First-principles data

At the HSE06 on r2SCAN geometries level, a Ga atom (with a share of the trapped electrons; neighbours O at 1.89, 1.96 and 1.96 Å; nearest metal Ga at 2.51 Å; 1.84 Å from the defect) at an O vacancy (charge 0; the missing O was bonded to 1 In and 2 Ga; nearest metals Ga at 1.6 Å, Ga at 1.8 Å, In at 2.3 Å, Zn at 2.9 Å and Zn at 3.0 Å) in amorphous form of InGaZnO4 (remark: such values missed their lab check; a learned potential made the glass) shows a quadrupole coupling C_Q of ⁷¹Ga of -27.4 MHz and a field-gradient asymmetry η of 0.46.
According to r2SCAN+rVV10 on r2SCAN geometries, one excess Ge atom in hydrogenated a-SiCN at 39 at.% H (charge: 0, configurational average over supercells) (remark: not checked against measurements; the glass is a bond-switching model; a lower path may be missing) has a barrier to migrate 10 Å from its lowest site of 2.90 eV.
According to r2SCAN+rVV10, w-AlN:Y with Y at 16.7% of cation sites ((0001) film, in-plane biaxial strain -1%, a single quasi-random Al40Y8N48 configuration) (remark: not checked against measurements) has a static permittivity perpendicular to c (at fixed strain) of 9.05 and a static permittivity along c (at fixed strain) of 11.05.
According to a mean-field microkinetic model on r2SCAN+rVV10//rev-vdW-DF2 (worse than guessing on published processes), Ru-on-Ru(10-15) thermal ALD (precursor: Ru(ethylbenzene)(1,3-butadiene), reactant: HCOOH) (doses: 10 Pa for 2 s then 100 Pa for 10 s, with 5 s purges, PhEt: ethylbenzene) (remark: this model missed its lab check; every site acts as a step edge in the model; the precursor already loosens a ligand as it lands; the model has no sink for the precursor's carbon, so any that stays limits growth; no growth of Ru, with solid C favoured; that may be false, as this functional puts deposition too far uphill; a gap in growth may be false, as a full layer can jam in the model) has a net Ru growth per cycle (400 °C) of 0.00 atoms/nm².
At the rev-vdW-DF2 level, AlHCl2 on Al-terminated γ-TiAl(110) (remark: this method missed its lab check on binding energies) shows a harmonic free energy of adsorption at 10 Pa (200 °C) of -0.65 eV, a harmonic free energy of adsorption at 10 Pa (300 °C) of -0.38 eV and a harmonic free energy of adsorption at 10 Pa (400 °C) of -0.13 eV.
According to TASK, a vacant N site near the interface of SiO2 on Si3N4 (d = 1.1 Å from interface 1 into a-SiO2, local coordination 3 × Si) (remark: one site in one model; shallow levels aren't counted; the defect moves or rebonds away from this site; probably a metastable form) has a stable charge with the Fermi level at the VBM of amorphous Si3N4 of 1 e and a stable charge with the Fermi level at the CBM of amorphous Si3N4 of -1 e.
According to PBEsol + Boltzmann transport with electron-phonon scattering, CsCl-type TiRe (remark: the same calculation in r2SCAN missed its lab check) has a phonon-limited resistivity at 295 K of 5.33 μΩ cm and an electron mean free path at 295 K, as ρλ over the phonon-limited resistivity of 11.6 nm.
According to PBEsol + Boltzmann transport with a constant mean free path, Mo3S3Br in R-3 (r2SCAN lattice parameters and atomic positions) (remark: the same calculation in r2SCAN missed its lab check) has an apparent carrier density from the size of the mean Hall coefficient at 295 K of 5.39 ×10²² cm⁻³ and a Hall mobility at 295 K per nm of mean free path of 0.314 cm²/(V s).
At the r2SCAN+rVV10 level, an adatom of Cl on free-standing monolayer 1T-ZrS2 (remark: one charge is never the lowest in HSE06 (negative U); such values missed their lab check) shows a transition level above valence band (+1/0) of 0.94 eV, a transition level below conduction band (+1/0) of 0.60 eV, a transition level relative to the vacuum level (+1/0) of -5.86 eV, a transition level above valence band (0/-1) of 0.25 eV, a transition level below conduction band (0/-1) of 1.28 eV and a transition level relative to the vacuum level (0/-1) of -6.55 eV.
According to scalar-relativistic LDA, an isolated neutral Rh–Re atom pair (energies in the center-of-mass system, classical scattering by the repulsive branch of the lowest state identified) (remark: not checked against measurements) has a momentum-transfer cross section (at 100 eV) of 4.74 Å², a momentum-transfer cross section (at 300 eV) of 3.26 Å², a momentum-transfer cross section (at 1000 eV) of 1.97 Å² and a momentum-transfer cross section (at 3000 eV) of 1.11 Å².
At the CCSD(T)//ωB97X-D3(BJ) level, the gas-phase dissociative electron attachment e⁻ + ZrCpF → ZrF⁻ + Cp (remark: not checked against measurements) shows a thermochemical threshold energy at 0 K of 3.82 eV.
At the rev-vdW-DF2 level, MoO2Br2* + SiI3* -> MoO2Br* + SiBrI3* on Si-terminated tetragonal MoSi2 (112) (remark: this method puts whole depositions too far uphill; the surface itself rearranges) shows a reaction energy (each species adsorbed separately) of 0.49 eV.
At the HSE06 level, an O vacancy near the interface of amorphous HfO2 on amorphous In2O3 (6.5 Å into the amorphous In2O3 from interface 1, at a site bonded to 4 In, Fermi level at the VBM of amorphous In2O3, against O2 molecules) (remark: one site in one model; not checked against measurements) shows a formation energy (charge 0) of 3.55 eV.
At the r2SCAN with HSE06 band edges level, Mg_{Ge} in GeSi3 in P-4m2 (alloy with ordered site occupancies, growth conditions best suited to forming the defect, μ_Mg − μ_Mg(elemental) = -0.53 eV, μ_Ge − μ_Ge(elemental) = 0 eV) (remark: not checked against measurements) shows a formation energy with Fermi level at valence band top (charge 0) of 3.38 eV, a formation energy with Fermi level at valence band top (charge -1) of 3.63 eV, a formation energy with Fermi level at valence band top (charge -2) of 4.39 eV and a formation energy with Fermi level in mid gap of 3.17 eV.
According to r2SCAN, ZrRhGe in Pnma (r2SCAN-relaxed structure, b < a < c) has a ballistic conductance per area (across the (111) plane) of 0.450 ×10¹⁵ S/m².
At the HSE06 + one-dimensional multiphonon theory level, V_{In} in bixbyite In2O3 (on In bonded to 6 O at 2.19 Å on average, magnetization 1 μB per cell at charge 0 and 0 μB per cell at charge -1) (remark: one charge is never the lowest (negative U); a lower electronic state was found; the host also self-traps holes; from an extrapolated curve; other routes probably dominate; such values missed their lab check badly, and real capture can be far faster) shows a direct multiphonon capture cross-section at 300 K (hole capture at charge -1) of 1.3e-15 cm², a direct multiphonon capture cross-section at 150 K (hole capture at charge -1) of 7.1e-16 cm², a direct multiphonon capture cross-section at 450 K (hole capture at charge -1) of 2e-15 cm², a direct multiphonon capture coefficient at 300 K (hole capture at charge -1) of 6.7e-09 cm³/s and an activation energy of the capture cross-section near 300 K (hole capture at charge -1) of 0.03 eV.